Computed values

| crystal | symmetry | method | E_f [eV/atom] |
|---|---|---|---|
| Sb2ScBiSe3Te3 | Pm | rev-vdW-DF2 | -0.56 |
| ZnCd2Te3 | Cc | PBEsol | -0.38 |